Simulation summary

[ωB97X-D3(BJ)] the gas-phase oxidative addition CuI + HCl → CuHClI (remark: a species has a lower, rearranged form; the path may end in a higher isomer of the product; a species is a high-lying triplet, not what would really form): partial charge on the product's copper atom (Hirshfeld scheme) = 0.41 e
[r2SCAN+rVV10] Al0.75Sc0.25N (wurtzite), In content 12.5% of cation sites, unstressed single-domain crystal, disorder represented by a single Al30Sc12In6N48 quasirandom cell (remark: this method missed its lab check): d33 piezoelectric coefficient = 13.7 pm/V, d31 piezoelectric coefficient = -5.4 pm/V, d15 piezoelectric coefficient = -3.3 pm/V, d33,f of a substrate-clamped film along the c axis = 8.27 pm/V
[transition-state theory on r2SCAN+rVV10] bare Cu(111), RuO4 adsorbed on a full inhibitor layer of pyrrole (bound by pyrrole → C4H4N* + ½ H2; 4.0 per nm²), 1.48 nm² cell (remark: not checked against measurements; with estimated vibrations): Arrhenius E_des for intact molecular desorption at 250 °C = 3.29 eV, log10 of the prefactor of molecular desorption in s⁻¹ at 250 °C = 17.0, base-10 logarithm of the rate constant for desorption of the intact molecule in s⁻¹ at 150 °C = -22.2, base-10 logarithm of the rate constant for desorption of the intact molecule in s⁻¹ at 250 °C = -14.7, base-10 logarithm of the rate constant for desorption of the intact molecule in s⁻¹ at 350 °C = -9.6
[detailed balance with unit sticking on r2SCAN+rVV10//rev-vdW-DF2] single-atom Cl adsorbate on the Mo(111) facet (remark: the same calculation in rev-vdW-DF2 missed its lab check on binding energies): lg(k_des/s⁻¹) at T = 200 °C = -34.6, lg(k_des/s⁻¹) at T = 300 °C = -26.2, lg(k_des/s⁻¹) at T = 400 °C = -20.2
[B2GP-PLYP-D3(BJ)//ωB97X-D3(BJ)] gaseous WMe, name: methyltungsten: electronic spin-state splitting E_quartet − E_sextet = 0.50 eV
[optB88-vdW//rev-vdW-DF2] the reaction Mo((CH3)3CN)N* → Mo((CH3)3CN)* + N* on Mo/N-terminated β-Mo2N(001) (remark: this method puts whole depositions too far uphill; the program warned about an electronic state): reaction energy at infinite separation of the adsorbed species = 0.38 eV
[ωB97M-V//ωB97X-D3(BJ)] gas-phase reaction SiH2FCl⁻ → SiHFCl⁻ + H (remark: not checked against measurements; the ion is at best metastable): ΔE_diss(0 K) = 1.63 eV
[DD-PBE0] O interstitial in 4:2:3 (In:Ga:Zn) amorphous In-Ga-Zn oxide, at a site where it rests at charge 0 as a peroxide ion, with O bonded to Ga at 1.96 Å, In at 2.19 Å, and O bonded to In at 2.09 Å, Zn at 2.19 Å, In at 2.64 Å, Fermi level at the conduction band minimum, against ½O2 (remark: a learned potential made the glass; not checked against measurements, and a related check on crystals missed; one site in one model): energy required to form the defect in charge state 0 = 1.23 eV
[DFT-r2SCAN] titanium tin carbide MAX phase (P6_3/mmc), relaxed using the r2SCAN functional: ballistic-limit conductance per cross-sectional area, current crossing the (0001) plane = 0.322 ×10¹⁵ S/m², ballistic-limit conductance per cross-sectional area, current crossing the (10-10) plane = 0.639 ×10¹⁵ S/m², ballistic-limit conductance per cross-sectional area, current crossing the (11-20) plane = 0.641 ×10¹⁵ S/m², ballistic-limit conductance per cross-sectional area, current crossing the (10-11) plane = 0.642 ×10¹⁵ S/m²
[rev-vdW-DF2] Ru(C2H5)Cp(CO)2 adsorbed on Ru(0001) precovered with 7.5 NH per nm², supercell area of 1.59 nm²: shortest ruthenium-ruthenium bond from adsorbate to surface = 2.77 Å, minimum adsorbate–surface C–Ru distance = 1.95 Å, minimum adsorbate–surface O–Ru distance = 2.22 Å, maximum Ru–C bond distance in the adsorbate = 2.34 Å, longest C-C bond length in the adsorbate = 1.52 Å, maximum C–O bond distance in the adsorbate = 1.25 Å
[ωB97M-V//r2SCAN+rVV10] amorphous WO3 with 4.1 OH per nm² (a model of tungsten's native oxide), bis(dimethylamino)dimethylsilane adsorbed, 1.46 nm² cell (remark: not checked against measurements; one patch of a glass that a learned potential made): energy change on adsorption of the intact molecule (negative if bound) = -1.29 eV
[PBEsol + transition-state theory with r2SCAN vibrations] the Ti vacancy on Si-terminated C49 TiSi2(021), ideal cut (remark: the same calculation in r2SCAN missed its lab check on pure metals' adatoms; its lowest form is Si vacancy plus Ti vacancy plus Si adatom; a lower path may exist; another, rearranged cut of this plane is lower; this ideal face wouldn't be stable in equilibrium; an unusually large prefactor, for which the harmonic approximation is untested): lg D_defect (D in cm²/s, 300 °C, along [100]) = -22.3, lg(δD) for surface mass transport parallel to [100], δD in cm³/s, T = 100 °C, stoichiometric crystal = -52.9, lg(δD) for surface mass transport parallel to [100], δD in cm³/s, T = 300 °C, stoichiometric crystal = -37.2, lg(δD) for surface mass transport parallel to [100], δD in cm³/s, T = 400 °C, stoichiometric crystal = -32.8